Computed values

PET-OMat-S (machine-learned potential) run on In2AlP2As (#156) finished: volume per atom = 25 A^3/atom
GGA-PBE run on BaNi2As2 (#12) finished: volume per atom = 20 A^3/atom